With HSE06, we obtain for MoPt2-type VPt₂ (biaxially strained by +2% in the (001) plane) a density of states within about 0.2 eV of the Fermi level of 0.516 states/eV per atom, a mean Fermi velocity of 6.236 10⁵ m/s, an energy relative to the unstrained cell of 16.58 meV/atom and a mean in-plane stress, positive in tension of 9.061 GPa.

Calculations on Y₅SbP₄ (No. 71) (+6.75% shear, axes [010] and [001]) with LDA yield a density of states within about 0.2 eV of the Fermi level of 0.141 states/eV per atom.

Calculations on CoNiAl₂ (No. 123) with LDA yield a density of states within about 0.2 eV of the Fermi level of 0.731 states/eV per atom, a mean Fermi velocity of 3.499 10⁵ m/s, a spin polarisation near the Fermi level of -1.93 % and a largest spin moment on one atom of 0.099 μB.

With r2SCAN, we obtain for PtNiCu₂ (No. 139) a density of states within about 0.2 eV of the Fermi level of 1.053 states/eV per atom, a Drude plasma energy (mean over directions) of 6.036 eV, a Drude plasma energy (in the basal plane) of 6.309 eV, a Drude plasma energy (along c) of 5.448 eV, a resistivity times mean free path, ρλ (mean over directions) of 7.348 10⁻¹⁶ Ω m² and a resistivity times mean free path, ρλ (in the basal plane) of 6.500 10⁻¹⁶ Ω m².

With r²SCAN+rVV10, we obtain for 3R-tantalum disulfide (No. 160) (biaxially strained by +1% in the (0001) plane) a density of states within about 0.2 eV of the Fermi level of 0.774 states/eV per atom, a mean Fermi velocity of 2.594 10⁵ m/s, an energy relative to the unstrained cell of 3.203 meV/atom and a mean in-plane stress, positive in tension of 2.710 GPa.

With LDA, we obtain for Lu3TeS2 (P-3m1) (on the lattice of La3TeS2) a density of states within about 0.2 eV of the Fermi level of 0.680 states/eV per atom.

With r2SCAN, we obtain for NiLa₃O (No. 221) a density of states within about 0.2 eV of the Fermi level of 1.223 states/eV per atom.

With r²SCAN+rVV10, we obtain for NbZnPt2 (P4/mmm) a density of states within about 0.2 eV of the Fermi level of 0.685 states/eV per atom and a mean Fermi velocity of 3.659 10⁵ m/s.

With r²SCAN-L, we obtain for NbRuPtAl (No. 119) a density of states within about 0.2 eV of the Fermi level of 0.358 states/eV per atom and a mean Fermi velocity of 3.001 10⁵ m/s.

With BEEF-vdW, we obtain for NiCu₂ (No. 139) a density of states within about 0.2 eV of the Fermi level of 0.689 states/eV per atom and a mean Fermi velocity of 4.335 10⁵ m/s.

With PBEsol, we obtain for TaAgGa (No. 129) (lattice fixed to that of VAgGa) a density of states within about 0.2 eV of the Fermi level of 0.535 states/eV per atom, a Drude plasma energy (mean over directions) of 4.534 eV, a Drude plasma energy (in the basal plane) of 5.309 eV, a Drude plasma energy (along c) of 2.302 eV, a resistivity times mean free path, ρλ (mean over directions) of 12.38 10⁻¹⁶ Ω m² and a resistivity times mean free path, ρλ (in the basal plane) of 9.041 10⁻¹⁶ Ω m².

Calculations on NbW (No. 65) with r2SCAN yield a density of states within about 0.2 eV of the Fermi level of 0.660 states/eV per atom, a mean Fermi velocity of 7.157 10⁵ m/s, a Drude plasma energy (mean over directions) of 8.060 eV and a resistivity times mean free path, ρλ (mean over directions) of 6.798 10⁻¹⁶ Ω m².

Calculations on SrAuCuGe2 (I-4m2) with MS-B86bl yield a density of states within about 0.2 eV of the Fermi level of 0.313 states/eV per atom.

With vdW-DF2, we obtain for V₂Ir₃Sn (No. 123) a density of states within about 0.2 eV of the Fermi level of 1.237 states/eV per atom.

With MS-PBEl, we obtain for AlTe (aluminum monotelluride) (No. 225) (-0.75% [001] uniaxial strain) a density of states within about 0.2 eV of the Fermi level of 0.427 states/eV per atom, a mean Fermi velocity of 10.21 10⁵ m/s, an energy relative to the unstrained cell of 0.377 meV/atom and a uniaxial stress, positive in tension of -0.752 GPa.

With PBEsol, we obtain for ZrRh₂Au (No. 123) a density of states within about 0.2 eV of the Fermi level of 0.807 states/eV per atom, a mean Fermi velocity of 3.204 10⁵ m/s, a shear modulus (Hill average) of 104.3 GPa, a Young's modulus (Hill average) of 270.4 GPa, an elastic constant C11 of 320.5 GPa and an elastic constant C12 of 162.4 GPa.